With r²SCAN, we obtain for a (10-12) slab of zinc scandium nitride ZnSc4N3 in P63/mmc an E_vac − EF of 3.03 eV.